First-principles data

ZrO2(001) (monoclinic, hydroxylated, bridging OH at 7.5 nm⁻²), N atom (in C4H13HfN2O; bonded to 2 C and Hf; one of 2 alike) of the adsorbed product of the step O-Hf(NMe2)3* + H2O → O-Hf(NMe2)2(OH)* + HNMe2 (earlier: Hf(NMe2)4 binds at O-H and loses NMe2 as HNMe2), surface coverage 0.93 nm⁻² / r²SCAN ΔSCF on r²SCAN+rVV10 geometries (remark: not checked against measurements; the product may have lower forms) / core-level N 1s binding-energy shift (relative to N bonded to 2 C and Hf in gaseous Hf(NMe2)4) -0.62 eV / initial-state part of the N 1s shift (relative to N bonded to 2 C and Hf in gaseous Hf(NMe2)4) 0.24 eV / final-state (screening) part of the N 1s shift (relative to N bonded to 2 C and Hf in gaseous Hf(NMe2)4) -0.86 eV